First-principles data

Task: estimate the r²SCAN+rVV10 result for dicarbonyl(cyclopentadienyl)cobalt adsorbed on a full inhibitor layer of butanethiol (bound by BuSH → C4H9S* + ½ H2; 5.7 per nm²) on bare Ru(0001) (1.57 nm² cell).
Answer: shortest distance from the molecule's Co to an inhibitor's H 2.93 Å, height of the precursor's Co above the undisturbed layer's top heavy atom 2.8 Å and net Bader charge of the adsorbed molecule 0.00 e